Simulation summary

Formula	Symmetry	System	experiment	Method	Remark	Result
RbIF	I4/mmm, No. 139	at the lattice parameters of CsIF	-	WC	-	elastic stiffness constant C44 2.02 GPa
Nb3Zn2	I4/mmm, No. 139	-	-	PET-MAD-S 1.6 (machine-learned potential)	-	elastic stiffness constant C44 17.35 GPa; ν_H 0.389
Co2TaAl	P4/mmm, No. 123	at the lattice parameters of Ti2TaAl	-	PET-OMat-S (machine-learned potential)	-	elastic stiffness constant C44 29.98 GPa; ν_H 0.216; polycrystalline longitudinal sound velocity 3.147 km/s; polycrystalline transverse sound velocity 1.894 km/s; θ_D^el 242.2 K
MnRu3Ga4	P4/mmm, No. 123	-	-	hybrid DFT (HSE06)	doubtful	elastic stiffness constant C44 70.86 GPa; ν_H 0.295; polycrystalline longitudinal sound velocity 5.309 km/s; polycrystalline transverse sound velocity 2.864 km/s; θ_D^el 394.5 K
ilmenite-type CdSnO3	-	-	CdSnO3 (perovskite structure, Pnma): longitudinal speed of sound = 6.33 km/s (polycrystal), transverse speed of sound = 3.38 km/s (polycrystal)	PET-MAD-S 1.6 (machine-learned potential)	-	elastic stiffness constant C44 36.18 GPa; ν_H 0.353; polycrystalline longitudinal sound velocity 5.535 km/s; polycrystalline transverse sound velocity 2.641 km/s; θ_D^el 376.1 K
ZrCrPt6	P4/mmm	-	-	SevenNet-l3i5 (machine-learned potential)	-	elastic stiffness constant C44 81.49 GPa; ν_H 0.356; polycrystalline longitudinal sound velocity 4.232 km/s; polycrystalline transverse sound velocity 2.003 km/s; θ_D^el 266.6 K
InSiO3	P-31m, No. 162	at the lattice parameters of InGeO3	-	SevenNet-l3i5 (machine-learned potential)	-	elastic stiffness constant C44 32.43 GPa; ν_H 0.267; polycrystalline longitudinal sound velocity 5.694 km/s; polycrystalline transverse sound velocity 3.211 km/s; θ_D^el 429.4 K
In4BP2As3	R3m, No. 160	-	-	PET-OMAD-S (machine-learned potential)	-	elastic stiffness constant C44 24.63 GPa; ν_H 0.321; H_V (empirical estimate) 3.936 GPa; polycrystalline longitudinal sound velocity 4.360 km/s; polycrystalline transverse sound velocity 2.239 km/s; θ_D^el 258.2 K
Fe3ZnCd2	P4/mmm, No. 123	-	-	DFT (PBEsol)	-	elastic stiffness constant C44 83.68 GPa; ν_H 0.310; polycrystalline longitudinal sound velocity 4.837 km/s; polycrystalline transverse sound velocity 2.537 km/s; θ_D^el 349.7 K
Ni9ZnGa2	P4/mmm	-	-	PET-OMat-S (machine-learned potential)	-	elastic stiffness constant C44 107.3 GPa; ν_H 0.324; polycrystalline longitudinal sound velocity 5.519 km/s; polycrystalline transverse sound velocity 2.815 km/s; θ_D^el 417.3 K
La2Cr2CSi2	I4/mmm, No. 139	-	-	PET-OMat-S (machine-learned potential)	-	elastic stiffness constant C44 72.72 GPa; ν_H 0.161; polycrystalline longitudinal sound velocity 5.288 km/s; polycrystalline transverse sound velocity 3.360 km/s; θ_D^el 411.3 K
SnGeSe2	P4/mmm, No. 123	-	-	DFT (PBEsol)	-	elastic stiffness constant C44 23.02 GPa; ν_H 0.236; polycrystalline longitudinal sound velocity 4.296 km/s; polycrystalline transverse sound velocity 2.526 km/s; θ_D^el 289.0 K
Mg2CdZn2S5	I-4m2	-	-	SevenNet-0 (machine-learned potential)	-	elastic stiffness constant C44 30.98 GPa; ν_H 0.330; polycrystalline longitudinal sound velocity 5.194 km/s; polycrystalline transverse sound velocity 2.616 km/s; θ_D^el 309.4 K
Cr7Ge	I4/mmm	-	-	PET-OMat-S (machine-learned potential)	-	elastic stiffness constant C44 101.8 GPa; ν_H 0.207; polycrystalline longitudinal sound velocity 5.996 km/s; polycrystalline transverse sound velocity 3.646 km/s; θ_D^el 523.9 K
Ru2CoNi2Al3	R3m, No. 160	-	-	PET-OMat-S (machine-learned potential)	-	elastic stiffness constant C44 61.31 GPa; ν_H 0.325; polycrystalline longitudinal sound velocity 6.054 km/s; polycrystalline transverse sound velocity 3.080 km/s; θ_D^el 441.8 K
Sb4Se3	R-3m	-	-	rev-vdW-DF2	-	elastic stiffness constant C44 32.55 GPa; ν_H 0.264
Mg3HgS2Se2	R3m, No. 160	-	-	SevenNet-0 (machine-learned potential)	-	elastic stiffness constant C44 13.04 GPa; ν_H 0.357; polycrystalline longitudinal sound velocity 4.152 km/s; polycrystalline transverse sound velocity 1.959 km/s; θ_D^el 221.5 K
Fe6AlSnC2	Fm-3m, No. 225	-	-	DFT (PBEsol)	-	elastic stiffness constant C44 129.4 GPa; maximum site-projected spin moment 0.180 Bohr magnetons; ν_H 0.256; polycrystalline longitudinal sound velocity 7.591 km/s; polycrystalline transverse sound velocity 4.344 km/s; θ_D^el 657.5 K
NaHg2GaS4	I-42m, No. 121	at the lattice parameters of AgHg2GaS4	-	PET-MAD-S 1.6 (machine-learned potential)	-	elastic stiffness constant C44 19.85 GPa; ν_H 0.407
KLiAgAs	R3m, No. 160	-	-	MACE-MPA-0 (machine-learned potential)	-	elastic stiffness constant C44 5.57 GPa; ν_H 0.258; polycrystalline longitudinal sound velocity 3.455 km/s; polycrystalline transverse sound velocity 1.974 km/s; θ_D^el 219.8 K
CrFe2ZnN	P4/mmm, No. 123	-	-	GAM	doubtful	elastic stiffness constant C44 52.06 GPa; ν_H 0.242; polycrystalline longitudinal sound velocity 5.386 km/s; polycrystalline transverse sound velocity 3.143 km/s; θ_D^el 452.7 K
SrVSb2	R-3m	-	-	MACE-MPA-0 (machine-learned potential)	doubtful: it relaxed to a cell whose proportions differ from the given one's by over 8%	elastic stiffness constant C44 31.96 GPa; ν_H 0.342; polycrystalline longitudinal sound velocity 3.611 km/s; polycrystalline transverse sound velocity 1.769 km/s; θ_D^el 195.3 K
MgCu2SnSe4	I-4	-	-	PET-OMAD-S (machine-learned potential)	-	elastic stiffness constant C44 28.32 GPa; ν_H 0.350; polycrystalline longitudinal sound velocity 4.020 km/s; polycrystalline transverse sound velocity 1.930 km/s; θ_D^el 225.4 K
AgAlTiSe4	I-4, No. 82	-	-	PET-OMAD-S (machine-learned potential)	-	elastic stiffness constant C44 15.45 GPa; ν_H 0.312; polycrystalline longitudinal sound velocity 3.005 km/s; polycrystalline transverse sound velocity 1.571 km/s; θ_D^el 178.2 K